compound & space group & system & method & remark & work function [eV] \\
\hline
marcasite-type platinum dibismuthide(0 0 1) slab & - & 10.4 Å slab & DFT-PBEsol & - & 4.45 \\
L10 IrTa(1 1 0) slab & - & 4.0 Å slab & DFT (r2SCAN) & - & 4.40 \\
AgBaSi(1 0 0) slab & Immm & 6.7 Å slab & DFT (r2SCAN) & - & 3.21 \\
La3AgAl3Ge2 & P-62m & (10-10) surface, 18.9 Å film & r²SCAN+SOC & - & 2.36 \\
SnTaSe2(11-20) slab & P6_3/mmc & 8.5 Å slab & r²SCAN+SOC & - & 4.33 \\
BiInTe(0 1 0) slab & Pnma & 4.4 Å slab & hybrid DFT (HSE06) & - & 5.03 \\
MnSbTe(0 0 1) slab & P2_1/c & 11.8 Å slab & BEEF-vdW & - & 4.76 \\
BiFeSc4(0 1 0) slab & C2/c & 12.4 Å slab & optB88-vdW & - & 2.79 \\
GaVO2 & - & thin (11-20)-oriented layer, slab thickness of about 8 Å, surface indexed in the ordered cell & hybrid DFT (HSE06) & - & 3.82 \\
SnCa4P(1 0 1) slab & P4/mmm & 16.4 Å slab & DFT-PBEsol & - & 2.10 \\
RuMoNb3(0 0 1) slab & Cmcm & 9.0 Å slab & DFT-PBEsol & - & 4.47 \\
MoSi3C4(0 1 0) slab & Cm & 7.7 Å slab & DFT (r2SCAN) & - & 4.60 \\
Sc5YP6(0 1 0) slab & C2/m & 11.3 Å slab & N12 & - & 3.94 \\
HfFe2Si2(0 1 0) slab & Pbcm & 10.4 Å slab & DFT (r2SCAN) & doubtful & 4.26 \\
NbTi2B4(0 1 0) slab & Immm & 8.1 Å slab & hybrid DFT (HSE06) & - & 4.52 \\
NaOsO3 & Pnma & (100) surface, 5.4 Å film & DFT-PBEsol & - & 4.66 \\
TiHf4C5 & - & thin (100)-oriented layer, film thickness ~7 Å, {310}-oriented with respect to the parent cubic axes, Si in place of the outermost C & DFT (r2SCAN) & - & 3.79 \\
InSn3 & P63/mmc & (0001) surface, 10.9 Å film & DFT-PBEsol & - & 4.13 \\
Ta3Al2 & P4/mbm & (100) surface, 6.9 Å film & MGGAC & - & 4.43 \\
Zr2Co3Si4 & Cmce & (110) surface, 4.8 Å film & DFT (r2SCAN) & - & 4.50 \\
Ga5HfMg2(1 0 0) slab & I4/mmm & 8.0 Å slab & DFT (r2SCAN) & - & 4.13 \\
Sn13Fe2(1 0 0) slab & P-1 & 13.6 Å slab & DFT-PBEsol & - & 4.22 \\
SnVO4(1 1 0) slab & I4_1md & 4.6 Å slab & DFT (LDA) & doubtful & 5.90 \\
IrNb8(1 0 0) slab & I4/mmm & 9.7 Å slab & vdW-DF2 & - & 3.48 \\
Sr2PdAg & P21/m & (010) surface, 9.2 Å film & r²SCAN+SOC & - & 2.64 \\
Sn2YMg(1 0 0) slab & I4/mmm & 9.0 Å slab & SCAN+rVV10 & - & 3.53 \\
Nb2MoNi & P4/mmm & (110) surface, 6.8 Å film & hybrid DFT (HSE06) & - & 4.49 \\
Au5Pt(0 1 0) slab & Cmmm & 6.0 Å slab & DFT (r2SCAN) & - & 5.11 \\
Ru3NbGe2(1 1 0) slab & P4/mmm & 6.3 Å slab & DFT-PBEsol & - & 4.59 \\
W2Ti(1 1 0) slab & I4/mmm & 11.1 Å slab & r²SCAN+SOC & - & 4.80 \\
Ni3Co(1 0 0) slab & Imm2 & 6.1 Å slab & DFT-PBEsol & - & 4.61 \\
Os2B3(10-10) slab & P6_3/mmc & 10.1 Å slab & DFT (LDA) & - & 5.46 \\